Calculated properties

Crystal  Symmetry  Functional  Remark  Mixing energy relative to CsSnI3 and CsSnCl3 in the Pm-3m structure [meV/atom]
tetragonal Cl2CsISn  P4/mmm, no. 123  optB88-vdW  doubtful: the cell and its end members may not have kept one structure  17.74